Computed values

ordered Mg1.75Zn0.25Ge (No. 215) by WC (remark: doubtful: the cell and its end members may not have kept one structure) => mixing enthalpy with respect to Fm-3m Mg2Ge and Fm-3m Zn2Ge 9.136 meV per atom